pyrrole adsorbed on α-cristobalite SiO2(101) with 2.4 OSiMe3 and 2.4 OH per nm², associative (non-dissociative) adsorption at 0.61 nm⁻² by ωB97M-V//r²SCAN+rVV10 (remark: not checked against measurements; one of several forms of this termination) -> E<sub>ad</sub> (negative values indicate attraction to the surface) -0.66 eV